{"compound": "BeK2Rb2As2", "space_group": "R-3m", "method": "r²SCAN+rVV10 shifted to the HSE06 gap", "ordinary-ray index of refraction at a wavelength of 589 nm": 2.34, "RI at 589 nm (along c)": 2.87}
{"compound": "V2ScCsS7", "space_group": "C2", "method": "r²SCAN+rVV10", "heat of formation [eV atom⁻¹]": -1.3}
{"compound": "ZrHSeBr", "space_group": "R3m", "method": "r²SCAN+rVV10", "electron mass m* in the basal (ab) plane [mₑ]": 1.5, "effective mass of electrons along the crystallographic c axis [mₑ]": 0.57}
{"compound": "WCoSr2O6", "space_group": "P-1", "method": "r²SCAN+U", "electron DOS mass mde [mₑ]": 2.1, "effective density of states in the conduction band at 300 K [per cm³]": 7.4e+19, "ΔE to next CB (same spin) [eV]": 0.46, "hole effective mass mh* [mₑ]": 5.6, "m*_DOS,h [mₑ]": 8.3, "valence band effective density of states Nv at 300 K [per cm³]": 5.9e+20}